With HISS, we obtain for an O vacancy near the interface between amorphous HfO2 and monolayer WS2, HfO2 on top (within a-HfO2, 1.6 Å beyond interface 2, first shell of 3 Hf) (remark: one site in one model; shallow levels aren't counted; the defect moves or rebonds away from this site; a lower structure may be missing) an equilibrium defect charge for any Fermi-level position within the band gap of monolayer WS2 of 2 e.